Calculated properties

bare amorphous InGaZnO4, surface Zn atom (bonded to 3 O, and to O of the adsorbate; 1.8 Å below the adsorbate-free surface's top heavy atom) beside intact adsorbed Mo(CO)6, coverage 0.86 per nm² / PBEsol ΔSCF on r2SCAN+rVV10 geometries (remark: its lab check passed, but had no case like this; one small patch, and a learned potential made the glass) / core-level Zn 2p3/2 binding-energy shift (relative to the substrate's own line): 0.60 eV
hydroxylated wurtzite ZnO(0001) (5.6 bridging OH/nm²), surface Zn atom (bonded to 3 O, and to Cl of the adsorbate; 1.1 Å below the adsorbate-free surface's top heavy atom; one of 2 alike) beside the adsorbed product of the step O-H* + ZrCl4 → O-ZrCl3* + HCl, at a coverage of 0.92/nm² / PBEsol ΔSCF on r2SCAN+rVV10 geometries (remark: its lab check passed, but had no case like this; the slab has an unscreened polarization field; the slab's own field lowers the top's lines by roughly 0.2 eV against the substrate's; the product may have lower forms) / core-level Zn 2p3/2 binding-energy shift (relative to the substrate's own line): 0.36 eV
am-Al2O3 with a surface OH concentration of 7.2 per nm², Zn atom (in C2H5Zn; bonded to C, and to 3 O of the surface) of reacted ZnEt2 (split into C2H5Zn (on O) and C2H5 (on Al)), at a coverage of 0.45/nm² / HSE06 ΔSCF on r2SCAN+rVV10 geometries (remark: not checked against measurements; one small patch, and a learned potential made the glass; the surface is metastable, as it has a lower form; other products may be lower) / core-level Zn 2p3/2 binding-energy shift (relative to Zn bonded to 2 C in gaseous ZnEt2): -1.55 eV
bare Mo(110), Zn atom (bonded to 4 Mo of the surface) of the adsorbed product of the step ZnEt* → Zn* + Et* (earlier: ZnEt2 dissociates at its bond to Et), coverage 0.89 per nm² / r2SCAN ΔSCF on r2SCAN+rVV10 geometries (remark: not checked against measurements; the product may have lower forms) / core-level Zn 2p3/2 binding-energy shift (relative to Zn bonded to 2 C in gaseous ZnEt2, after adding the adsorbate-free surface's work function): -2.72 eV / initial-state part of the Zn 2p3/2 shift (relative to Zn bonded to 2 C in gaseous ZnEt2, after adding the adsorbate-free surface's work function): 0.72 eV / final-state (screening) part of the Zn 2p3/2 shift (relative to Zn bonded to 2 C in gaseous ZnEt2, after adding the adsorbate-free surface's work function): -3.44 eV
clean Cu(111) surface, Zn atom (bonded to 2 Cl, and to 3 Cu of the surface) of intact adsorbed ZnCl2, at a coverage of 1.14/nm² / PBEsol ΔSCF on r2SCAN+rVV10 geometries (remark: not checked against measurements; at best metastable, as a reacted form is lower) / core-level Zn 2p3/2 binding-energy shift (relative to Zn bonded to 2 Cl in gaseous ZnCl2, after adding the adsorbate-free surface's work function): -4.17 eV